MnPd3Zn4 (P4/mmm, no. 123), -2% biaxial strain in the (001) plane; MACE-MPA-0 (machine-learned potential); volume: 14.3 Å³/atom
Bi3S3Te2 (I4/mmm, no. 139); r2SCAN-L; density of states within about 0.4 eV of the Fermi level: 0.498 states/eV per atom
carbon dioxide (CO2) (P42/mnm, no. 136); rVV10; lowest optical phonon at the zone centre (negative if imaginary): 98.43 cm⁻¹
Ba3Hg4Ge2 (C2/m, no. 12); DFT (LDA); density of states within about 0.2 eV of the Fermi level: 0.409 states/eV per atom